Computed values

Task: estimate the r2SCAN result for SrMgPt2Ga4 intermetallic in Amm2.
Answer: formation energy -0.67 eV/atom

Task: estimate the mBEEF result for Be2Ge2P3Bi in C2.
Answer: formation energy -0.12 eV/atom

Q: What does AM05 give for PtPd5GeSi2 in Amm2 (remark: doubtful: it includes the strain energy of another functional's geometry)?
A: The formation energy is -0.70 eV/atom.

Q: What does r2SCAN+rVV10 give for AgNi2In in P63/mmc?
A: The formation energy is 0.10 eV/atom.

Task: estimate the HSE06 result for Rb2CdGeS4 in I-4.
Answer: formation energy -0.95 eV/atom

Q: What does PET-OMat-S (machine-learned potential) give for Ca2PdRh intermetallic in Fm-3m?
A: The formation energy is -0.45 eV/atom.

Task: estimate the r2SCAN result for Hf2NbCN2 in I4mm.
Answer: formation energy -1.44 eV/atom

Q: What does HSE06 give for Hf2WRu in P4/mmm (remark: doubtful: it includes the strain energy of another functional's geometry)?
A: The formation energy is -0.33 eV/atom.

Q: What does r2SCAN+D3(BJ) give for the lanthanum oxide La4O in Pm-3m?
A: The formation energy is -1.24 eV/atom.

Task: estimate the HSE06 result for Ag3InSnBi intermetallic in R3.
Answer: formation energy 0.07 eV/atom

Task: estimate the LDA result for CdBeSSe in Pmn21 (remark: doubtful: it includes the strain energy of another functional's geometry).
Answer: formation energy -0.74 eV/atom

Q: What does PBEsol give for the magnesium cadmium zinc oxide Mg3CdZn2O6 in P3m1?
A: The formation energy is -1.96 eV/atom.